Calculated properties

BEEF-vdW run on Nb4ZnC2As (space group No. 187) finished: average volume per atom = 15 A^3/atom
DFT-r2SCAN run on Rh3AgCu2Al2 (space group No. 47) finished: average volume per atom = 13 A^3/atom